Task: estimate the r2SCAN meta-GGA result for 2H-GaAs.
Answer: energy to give off solid As 0.89 eV per As atom and mass that the first step gives off as As 51.8 %